First-principles data

[TM] KRbCoF6 (space group F-43m): net spin moment = 0.11 μB/atom
[HISS+SOC] ScPtNiGa (space group #186), (10-10) slab, 10.8 Å slab: average DOS within approximately ±0.2 eV of the Fermi level = 0.373 states/eV per atom
[mBEEF] BaCaRh4In2 (space group P2/m) (remark: doubtful: it includes the strain energy of another functional's geometry): energy of mixing ΔE_mix (reference states: BaRh2In and CaRh2In, both in space group R-3m) = 10.57 meV/atom
[r2SCAN+SOC] Hf4GaAsN2 (space group #187), (11-20) slab, 8.2 Å slab (remark: doubtful: it includes the strain energy of another functional's geometry): specific surface energy = 1.83 J m-2
[MACE-MPA-0 (machine-learned potential)] Y6BiSb2O6 (space group Fmmm): B0 = 82 GPa
[GGA-PBEsol] GdRu2B2 (space group #70): calculated electronic band gap = 0.00 eV
[GGA-PBEsol] Ta2W3MoN6 (space group #8): average DOS within approximately ±0.4 eV of the Fermi level = 0.453 states/eV per atom
[HISS] Li8Pb3 (space group #12), (110) slab, 12.1 Å slab: work function = 3.43 eV
[r2SCAN+SOC] Sc3AgIn2 (space group #123), (110) slab, 7.1 Å slab: specific surface energy = 1.13 J m-2
[r²SCAN] Co4InSe8 (space group #216), Bi_In defect, 1 out of 4: average DOS within approximately ±0.4 eV of the Fermi level = 0.532 states/eV per atom
[HSE] Fe2PVO7, (010) film, about 8 Å thick ({11-20} on the underlying hexagonal axes): calculated electronic band gap = 1.79 eV
[r²SCAN] Sr6Pt2Au (space group #162), (11-20) slab, 11.1 Å slab: specific surface energy = 0.62 J m-2
[r2SCAN+rVV10] Rh3Te8 (space group #148), Br_Te defect (4-fold site), 1 out of 24 (remark: doubtful: it includes the strain energy of another functional's geometry): substitutional energy = 0.40 eV
[SevenNet-l3i5+D3(BJ) (machine-learned potential)] Ga8Te3Se4S (space group #1), As_Te defect (site 1 of 3), 1 out of 6: substitutional energy = 0.54 eV
[r²SCAN] CrAuSe4 (space group #10), Mo_Cr defect, 1 out of 4: cell length a = 5.118 Å, unit cell dimension b = 3.730 Å, unit-cell parameter c = 7.221 Å, average distance from the impurity site to the 6 nearest atoms = 2.610 Å, volume change per atom = 1.284 %
[HSE] Ta8Ni (space group #139), (110) slab, 13.5 Å slab: work function = 4.93 eV